Q: What does r2SCAN+rVV10 give for Lu-doped layered hexagonal Al0.67Sc0.33N (16.7% of cation sites, layers held flat) (σ = 0, single SQS configuration, Al24Sc16Lu8N48) (remark: not checked against measurements)?
A: The energy relative to the wurtzite phase is 65.0 meV per formula unit.

Task: estimate the LAK on r2SCAN geometries result for a Zn atom (neighbours O at 1.92, 2.02, 2.02 and 2.10 Å; nearest metal Zn at 2.79 Å; 4.15 Å from the defect) at interstitial H (charge 0; as H on metal; nearest metals Zn at 1.7 Å, Ga at 2.4 Å, Zn at 2.5 Å, Ga at 2.8 Å and In at 3.0 Å) in melt-quenched amorphous InGaZnO4 (quench rate 270 K/ps) (remark: a learned potential made the glass; the structure isn't a minimum in HSE06; the isotropic part lacks core polarization; this form is never the stable one in HSE06).
Answer: ⁶⁷Zn isotropic hf coupling -4.7 MHz, principal ⁶⁷Zn HFCC (smallest in magnitude) -2.2 MHz, intermediate-magnitude ⁶⁷Zn A-tensor principal component -5.4 MHz and largest-magnitude principal value of the ⁶⁷Zn hyperfine tensor -6.5 MHz

Q: What does HSE06 give for the Nb(Hf)-V(O) complex in monoclinic hafnia (O sublattice position coordinated by 4 Hf atoms, mean separation 2.20 Å, total spin magnetization 1 μB (charge state -2), 2 μB (charge state -3), metastable state of the -3 defect) (remark: one charge would lose its carrier to a band; such barriers missed their lab check, and real ones can be far lower)?
A: The classical thermal barrier for electron capture from the 1D configuration-coordinate model, starting charge state -2 is 0.20 eV.

Task: estimate the r2SCAN result for an O atom (bonded to 2 In and 1 Ga; 2.71 Å from the defect) at an O vacancy holding two H (charge 0; as two H on metals; the missing O was bonded to 2 In and 1 Ga; nearest metals In at 1.8 Å, Ga at 2.1 Å, In at 2.4 Å, Ga at 3.1 Å and Zn at 3.4 Å) in a-InGaZnO (In:Ga:Zn = 3:1:2) (remark: not checked against measurements; a learned potential made the glass; includes a lasting rearrangement of the glass; with the core hole its sign may differ).
Answer: initial-state O 1s core-level binding energy shift relative to the O average in the defect-free film 0.06 eV and initial-state contribution to the O 1s binding energy shift, referenced to the same atom with no defect present -0.02 eV

Task: estimate the r2SCAN+rVV10 result for the reaction In-O + HF → In-F + H-O of one molecule with one In-O bond in amorphous In2O3 (at one 2.24 Å bond picked for a low transition state, with the attacked In bonded to 5 O, and the leaving O to 4 In at angles of 97°, 101° and 135° to the bond, in the product) (remark: a learned potential made the glass; other bonds change too; the molecule falls apart with no barrier).
Answer: r(In_attacked–O_leaving) 3.29 Å, internuclear distance r between the attacked indium and the fluorine of the attacking molecule 2.13 Å, F(molecule)–H(transferred) distance 1.50 Å and distance between the leaving-group oxygen and the transferring hydrogen 0.99 Å

Task: estimate the harmonic transition-state theory on optB88-vdW//rev-vdW-DF2 result for MeC(NMe)2* + CH3OH* → MeC(NMe)(NHMe)* + CH3O* on Ru(10-11) (HMe-amd: N,N'-dimethylacetamidine, Me-amd: N,N'-dimethylacetamidinate) (remark: the same calculation in rev-vdW-DF2 missed its lab check on barriers).
Answer: 200 °C forward rate constant per site at unit coverages, log10(k/s⁻¹) 9.3, 300 °C forward rate constant per site at unit coverages, log10(k/s⁻¹) 9.8, 400 °C forward rate constant per site at unit coverages, log10(k/s⁻¹) 10.1 and lg(k_rev/s⁻¹) at 300 °C, site-normalised, unit coverages 7.0

Q: What does r2SCAN with semicore states give for a Zn atom (bonded to 4 O at 1.94 to 2.04 Å) in amorphous GaZnO_x (Ga/Zn = 1/5) (pristine, quenched model 1) (remark: such values missed their lab check; a learned potential made the glass)?
A: The C_Q(⁶⁷Zn) is 13.5 MHz.

Task: estimate the r2SCAN+rVV10 result for antipolar orthorhombic (Pbca) HfO2 with Al on 12.5% of the cation sites and compensating vacancies on 3.12% of the O sites, with the dopants filling adjacent cation planes in turn, normal to the polar phase's b axis (no external stress, supercell composition Hf28Al4O62) (remark: not checked against measurements).
Answer: energy referenced to the polar Pca21 structure 4.5 meV per formula unit

Task: estimate the rev-vdW-DF2 result for chromium acetylacetonate, Cr(acac)3, on clean Cu(111) (non-dissociative adsorption, θ = 0.67 nm⁻²) (remark: partly dissociated, with a bond stretched by over 18%).
Answer: d_min(Cr_ads-Cu_surf) 2.67 Å

Q: What does r2SCAN give for a Si dangling bond (backed by two C and one N) near the interface of nitrided SiO2 on 4H-SiC(11-20) (0.6 Å into the 4H-SiC from interface 1, total charge 0, reaction: Si-H + HCl → Si-Cl + H2) (remark: one path at one site in one model; only H's modes are counted; not checked against measurements)?
A: The vibrational zero-point term in the forward activation barrier for ¹H is -0.087 eV, the ΔE_ZPE‡ (forward, D) is -0.062 eV, the ZPE(transition state) − ZPE(final state) for hydrogen is -0.059 eV, the zero-point correction to the reverse barrier with deuterium is -0.042 eV, the ΔE_ZPE (reaction, H) is -0.028 eV and the ΔE_ZPE (reaction, D) is -0.020 eV.

Task: estimate the r2SCAN+SOC + Boltzmann transport with a constant mean free path result for tetragonal Y2Cu2In in P4/mbm, no. 127 (r2SCAN-relaxed structure) (remark: not checked against measurements).
Answer: transverse orbital magnetoresistance Δρ/ρ at Bλ = 100 T nm (averaged over three axes) 3.5 %, transverse orbital magnetoresistance Δρ/ρ at Bλ = 1000 T nm (averaged over three axes) 54 %, longitudinal orbital MR (three-axis average, field × mean free path = 100 T nm) 1.1 % and longitudinal orbital MR (three-axis average, field × mean free path = 1000 T nm) 15 %

Q: What does PBEsol ΔSCF on r2SCAN geometries give for a Ti atom (bonded to 2 O at 1.92 to 2.60 Å and 3 N at 2.03 to 2.04 Å; in the electrode's outer plane that the polarization points away from) in a stack of TiN(111)/Hf0.5Zr0.5O2 (orthorhombic)/TiN(111) + 5.6 O/nm² (remark: atoms' shifts narrowly missed their lab check; one small model of the interface; the oxide has a head-to-head domain wall)?
A: The Ti 2p3/2 binding energy relative to the Fermi level, calibrated to one measured line is 455.25 eV, the relative Ti 2p binding energy (mean line inside the electrode set to zero) is -0.35 eV, the titanium 2p binding energy shift excluding final-state screening, measured from the average line inside the electrode is -0.32 eV and the Ti 2p final-state shift (screening part only) relative to the electrode-interior mean is -0.03 eV.

Task: estimate the PBEsol result for polar orthorhombic (Pca2_1) Hf0.5Zr0.5O2, Al on 3.12% of cation sites, Ga on 3.12% of cation sites, compensating O vacancies on 1.56% of O sites (0 GPa, one Hf15Zr15AlGaO63 quasirandom supercell, spatially uniform +P to −P switching, tetragonal pathway) (remark: the same calculation in r2SCAN+rVV10 missed its lab check; the tetragonal structure is distorted; real films switch at far lower fields).
Answer: forward intrinsic coercive field (maximum-slope estimate from the switching path) 8.6 MV/cm and intrinsic coercive field from max. dE/dP along the path, backward switching 5.8 MV/cm

Task: estimate the ωB97X-D3(BJ) result for gaseous ZnCl(OH)⁺ (doublet, cation of: chloro(hydroxo)zinc).
Answer: mode 1 harmonic frequency (6 modes sorted low to high) 89 cm^-1, mode 2 harmonic frequency (6 modes sorted low to high) 93 cm^-1, mode 3 harmonic frequency (6 modes sorted low to high) 355 cm^-1, mode 4 harmonic frequency (6 modes sorted low to high) 523 cm^-1, mode 5 harmonic frequency (6 modes sorted low to high) 600 cm^-1 and mode 6 harmonic frequency (6 modes sorted low to high) 3602 cm^-1

Q: What does RPBE ΔSCF on r2SCAN+rVV10 geometries give for a C atom (bonded to N and 2 C) of intact adsorbed aniline on clean Co(0001) surface (adsorbate coverage of 1.19 per nm²) (remark: not checked against measurements)?
A: The core-level C 1s binding-energy shift (relative to C bonded to N and 2 C in gaseous aniline, after adding the adsorbate-free surface's work function) is -0.61 eV.

In experiments on Si (Fd-3m), the defect level below the conduction band is 0.13 eV (for O, donor, formed by heating at 300 to 500 C).
Task: estimate the r2SCAN result for O on Si's site in diamond cubic Si in Fd-3m (in its lowest form at each charge) (remark: one charge would lose its carrier to a band).
Answer: (+/0) donor level above the valence band -0.13 eV, dε(+1/0)/dP, referenced to the VBM -53 meV/GPa and linear pressure coefficient of E_CBM − ε(+1/0) 35 meV/GPa